Within r2SCAN meta-GGA, Na2CuP (Cmcm) is found to have a ΔH_f of -0.48 eV atom⁻¹. BaPbMo2O8 (I-4) was studied in r2SCAN meta-GGA, where its ΔH_f equals -2.36 eV atom⁻¹. Within r²SCAN+D4, AlTeBr7 (P2_13) is found to have a ΔH_f of -0.77 eV atom⁻¹. LiRhGa2 (Fm-3m) was studied in r2SCAN meta-GGA, where its ΔH_f equals -0.58 eV atom⁻¹. Within r2SCAN meta-GGA, Cs3ZnGaO4 (P212121) is found to have a ΔH_f of -1.72 eV atom⁻¹. SrHg4 (Imma) was studied in r2SCAN meta-GGA, where its ΔH_f equals -0.39 eV atom⁻¹. Within r2SCAN meta-GGA, SmCuO3 (R-3c) is found to have a ΔH_f of -2.24 eV atom⁻¹. SnS (tin monosulfide) (P1) was studied in r2SCAN meta-GGA, where its ΔH_f equals -0.46 eV atom⁻¹. When SnS (herzenbergite, Pnma) is measured, the formation enthalpy is -24 kcal/mol. KZr2Te6 (Immm) was studied in r²SCAN+rVV10, where its ΔH_f equals -0.96 eV atom⁻¹. PbIBr (Pnma) was studied in rev-vdW-DF2, where its ΔH_f equals -0.78 eV atom⁻¹. Within r2SCAN meta-GGA, K2Pd2In (P21/m) is found to have a ΔH_f of -0.29 eV atom⁻¹. Na2TiMoO6 (P-1) was studied in HSE06 hybrid DFT, where its ΔH_f equals -2.35 eV atom⁻¹. Within r2SCAN meta-GGA, Li4Zn3Ge (P-4m2) is found to have a ΔH_f of -0.30 eV atom⁻¹. CsCaTaO4 (R-3) was studied in r2SCAN meta-GGA, where its ΔH_f equals -2.97 eV atom⁻¹. Within r²SCAN+rVV10, Nb2B3Cl (Cmcm) is found to have a ΔH_f of -0.93 eV atom⁻¹. Within r2SCAN meta-GGA, SnGeOs2S2 (Pm) is found to have a ΔH_f of -0.24 eV atom⁻¹.